Calculated properties

When F6MgPb (11-20) (R-3, #148) (5.3 Å thick film) is calculated with DFT-r2SCAN, the calculated smallest direct gap is 3.310 eV.
We ran DFT-HSE06 on the (11-20) surface of GaAl3N2P2 (P3m1) (3.5 Å film) and found that its calculated smallest direct gap is 3.625 eV.
We ran HISS on the (100) surface of LaS2 (Pnma) (4.0 Å film) (remark: doubtful: the cells may differ in a second way, such as a distortion that only some of them made, so their differences needn't come from the stated change) and found that its calculated smallest direct gap is 4.388 eV.
When CuS2Y (001) (P2_12_12_1, #19) (6.2 Å thick film) is calculated with DFT-HSE06, the calculated smallest direct gap is 2.803 eV.
When ordered In0.5Ga0.5P0.75As0.25 (010) (Cm, #8) (6.0 Å thick film) is calculated with HISS, the calculated smallest direct gap is 1.984 eV.
When Cs2F6GaRb (110) (Fm-3m, #225) (6.5 Å thick film) is calculated with rev-vdW-DF2, the calculated smallest direct gap is 4.662 eV.
We ran DFT-HSE06 on At6Rb2Te (101) (I4/m, #87) (20.2 Å thick film) and found that its calculated smallest direct gap is 1.747 eV.
When the (110) surface of Ca2Hf3O8 (C2/m) (10.9 Å film) is calculated with DFT (LDA), the calculated smallest direct gap is 3.843 eV.